Relaxed structures from a DFT study of the reaction Al(CH3CH(CH2)CH3)3* → Al(CH3CH(CH2)CH3)2* + CH3CH(CH2)CH3* on Al-terminated θ-CuAl2(001) precovered with 1.6 hfac per nm²

They can include metastable forms and reference structures, such as a clean host or a free molecule. Learned potentials proposed many of the starting structures, and made any amorphous part.

A slab (Al80C15Cu30F18H3O6), relaxed in rev-vdW-DF2 with the first 60 atoms held:
152
Lattice="13.5152 0 0 0 13.5152 0 0 0 27.5" pbc="T T F"
Al 2.275 0.068 6
Al 5.474 0.428 6
Al 13.447 2.275 6
Al 3.131 2.635 6
Al 7.681 2.771 6
Al 10.88 3.131 6
Al 5.338 4.978 6
Al 8.537 5.338 6
Al 13.087 5.474 6
Al 2.771 5.834 6
Al 10.744 7.681 6
Al 0.428 8.041 6
Al 4.978 8.177 6
Al 8.177 8.537 6
Al 2.635 10.384 6
Al 5.834 10.744 6
Al 10.384 10.88 6
Al 0.068 11.24 6
Al 8.041 13.087 6
Al 11.24 13.447 6
Cu 0 0 7.218
Cu 9.461 1.352 7.218
Cu 5.406 2.703 7.218
Cu 1.352 4.055 7.218
Cu 10.812 5.406 7.218
Cu 6.758 6.758 7.218
Cu 2.703 8.109 7.218
Cu 12.164 9.461 7.218
Cu 8.109 10.812 7.218
Cu 4.055 12.164 7.218
Al 3.987 0.924 8.435
Al 7.186 1.284 8.435
Al 11.736 1.419 8.435
Al 1.419 1.779 8.435
Al 9.393 3.627 8.435
Al 12.591 3.987 8.435
Al 3.627 4.122 8.435
Al 6.826 4.482 8.435
Al 1.284 6.33 8.435
Al 4.482 6.69 8.435
Al 9.033 6.826 8.435
Al 12.232 7.186 8.435
Al 6.69 9.033 8.435
Al 9.889 9.393 8.435
Al 0.924 9.529 8.435
Al 4.122 9.889 8.435
Al 12.096 11.736 8.435
Al 1.779 12.096 8.435
Al 6.33 12.232 8.435
Al 9.529 12.591 8.435
Cu 0 0 9.653
Cu 9.461 1.352 9.653
Cu 5.406 2.703 9.653
Cu 1.352 4.055 9.653
Cu 10.812 5.406 9.653
Cu 6.758 6.758 9.653
Cu 2.703 8.109 9.653
Cu 12.164 9.461 9.653
Cu 8.109 10.812 9.653
Cu 4.055 12.164 9.653
Al 10.906 3.118 10.728
Al 7.971 13.067 10.73
Al 2.287 0.144 10.815
Al 13.433 2.286 10.776
Al 5.312 4.981 10.788
Al 13.099 5.527 10.808
Al 2.785 5.834 10.827
Al 0.435 8.039 10.789
Al 8.169 8.497 10.786
Al 5.801 10.699 10.791
Al 10.377 10.894 10.791
Al 0.098 11.214 10.806
Al 11.227 13.427 10.819
Al 5.426 0.424 10.857
Al 3.167 2.688 10.937
Al 7.683 2.81 10.863
Al 8.544 5.374 10.934
Al 10.728 7.654 10.881
Al 5 8.171 10.915
Al 2.685 10.348 10.87
Cu 9.422 1.317 12.11
Cu 1.376 4.077 12.132
Cu 10.801 5.405 12.084
Cu 2.772 8.138 12.149
Cu 12.134 9.428 12.147
Cu 8.061 10.722 12.071
Cu 3.972 12.186 12.106
Cu 13.495 0.009 12.15
Cu 5.407 2.628 12.189
Cu 6.759 6.714 12.159
Al 7.153 0.917 12.994
Al 1.435 1.774 13.022
Al 12.572 3.946 13.011
Al 9.862 9.324 13.017
Al 1.633 11.955 13.023
Al 11.712 1.476 13.074
Al 9.558 3.535 13.069
Al 6.724 4.436 13.139
Al 1.183 6.406 13.06
Al 4.43 6.51 13.114
Al 11.94 11.759 13.068
Al 9.417 12.545 13.095
Al 0.856 9.408 13.166
Al 6.225 11.866 13.231
Al 12.172 7.174 13.321
Al 4.272 0.684 13.436
Al 7.294 8.735 13.436
Al 3.582 4.027 13.47
Al 9.189 6.705 13.592
Al 3.68 10.143 13.576
O 2.78 1.472 14.29
O 8.234 4.085 14.265
O 5.388 10.537 14.289
O 10.986 6.914 14.815
O 5.184 0.445 14.978
C 8.708 5.281 15.043
C 6.151 9.505 15.003
C 3.168 2.687 15.068
O 3.099 9.473 15.154
F 0.793 2.885 15.344
F 6.362 5.461 15.504
F 7.596 11.333 15.571
C 10.983 5.898 15.703
C 5.255 8.522 15.671
C 9.969 5.01 15.793
C 3.904 8.606 15.769
C 5.213 1.44 15.882
C 4.368 2.486 15.924
F 13.306 5.49 15.871
C 2.003 2.94 16.014
F 2.122 7.042 15.995
C 7.625 5.498 16.081
C 6.949 10.233 16.09
F 7.569 1.471 16.158
H 5.755 7.758 16.262
H 10.007 4.219 16.546
F 2.101 4.151 16.592
C 12.199 5.823 16.601
F 7.899 9.432 16.624
H 4.522 3.251 16.688
F 7.755 6.7 16.681
C 3.14 7.654 16.672
C 6.377 1.309 16.834
F 1.894 2.02 17.002
F 7.59 4.564 17.057
F 6.183 10.694 17.1
F 3.919 6.675 17.189
F 12.45 7.016 17.179
F 6.423 0.081 17.392
F 12.068 4.899 17.57
F 2.573 8.32 17.702
F 6.356 2.219 17.826
